First-principles data

Compound, Symmetry, System, Theory, Remark, Result
ClI, No. 8, "substitutional bromine on the chlorine site (2-fold site), 1 in 16", HSE06+D3, -, lattice constant a 8.995 Å; lattice constant b 7.584 Å; lattice constant c 6.155 Å; mean distance from the doped site to its 2 nearest neighbours 2.773 Å; change in volume per atom 0.802 %
Ga2NbV2, -, "thin film exposing the (001) face, about 10 Å thick ({110} on the underlying tetragonal axes)", HSE12s, -, calculated band gap 0.00 eV
CoRhSnZn, No. 216, -, r2SCAN, -, net moment 0.28 μB per atom
Ge5Si3Sn4, No. 8, "substitutional gallium on the tin site (site 2 of 4), 12.5% Ga", r2SCAN, -, lattice constant a 21.57 Å; lattice constant b 4.109 Å; lattice constant c 6.858 Å; mean distance from the doped site to its 4 nearest neighbours 2.525 Å; change in volume per atom -2.110 %
RhSnTe, P21/c, "(010) surface, 9.9 Å film", HSE06, -, work function 4.76 eV
Cd2OS, No. 62, "neutral cadmium interstitial, 32-atom cell", PBEsol, doubtful, net spin moment of the cell 0.136 μB; largest spin moment on one atom 0.021 μB
Al3Cu4GaY2, No. 115, "substitutional silicon on the gallium site, 1 in 4", PBEsol, -, substitution energy -0.29 eV
As2BIn2P, No. 44, "neutral arsenic-on-phosphorus antisite, 30-atom cell", HSEsol, -, density of states within about 0.4 eV of the Fermi level 0.020 states/eV per atom